Computed values

- Cr₅V₃O₁₆ [P1, no. 1]: r²SCAN+U largest atomic moment 2.30 μB, magnetisation 0.65 T, size of the spin polarisation at Fermi level 100 %, lead of parallel spins over the best other order 8 meV per magnetic atom
- CuCoO₃ [R-3, no. 148]: r²SCAN+rVV10 calculated least direct gap 0.72 eV
- ClO₂F (chloryl fluoride) [Cm, no. 8]: derived from diffusion Monte Carlo on cohesion (with LDA's fixed nodes, against r²SCAN+rVV10) lowering of the cohesive energy by diffusion Monte Carlo 0.37 eV per atom
- KSbS₂ [Fdd2, no. 43]: HSE06+D3 formation energy -0.8 eV per atom
- Ir₂ZrGa [P6₃/mmc, no. 194]: DFT (PBE) density 13.25 g/cm³, energy above competing phases 62 meV/atom, cohesive energy 6.55 eV/atom, states at Fermi level 0.53 per eV per atom
- Cu₃Au₃Si [R-3m, no. 166]: DFT (r2SCAN) formation energy 0.0 eV per atom
- Rb2PdSb2 [Cmcm], no spin: r²SCAN+rVV10 volume 37 Å³ per atom
- Ce₂Mg₂Al₆C₇ [R-3m, no. 166]: DFT (r2SCAN) volume 13 Å³ per atom